Simulation summary

| Formula | Space group | Case | Method | Formation enthalpy [eV atom⁻¹] |
|---|---|---|---|---|
| B1 Co1 Ti1 | Pmma | NM calculation | r2SCAN | -0.68 |